Computed values

crystal; symmetry; system; theory; remark; change in the relaxed work of separation per N atom (its segregation energy from the crystal to the new surface, negative if it embrittles) [eV]; relative change in the relaxed work of separation (from the pure crystal's) [%]; relaxed work of separation (both faces together) [J/m²]
Ru; P63/mmc; cleavage through a sheet of interstitial N in the (0001) plane, 3.95 N per nm² or 1 per 4 primitive cells of the plane, neutral cell, cut between atomic planes 2.13 Å apart; DFT-r2SCAN; not checked against measurements; -2.97; -32.7; 3.86
hexagonal aluminum nitride (AlN); #186; (10-10) cleavage with N occupying interstitial sites on the fracture plane, wurtzite phase, N areal density 1.62 nm⁻², i.e. 1 per 4 in-plane primitive cells, neutral supercell, interlayer spacing of 1.79 Å at the cut, mixed Al and N termination on each side; HSE06 on r²SCAN geometries; "not checked against measurements; may depend on the slab's thickness"; -2.32; -12.9; 4.07
Cu; Fm-3m; cleavage through a sheet of interstitial N in the (111) plane, 4.52 N per nm² or 1 per 4 primitive cells of the plane, neutral cell, cut between atomic planes 2.06 Å apart; RPBE on rescaled r²SCAN geometries; not checked against measurements; -0.68; -20.9; 1.759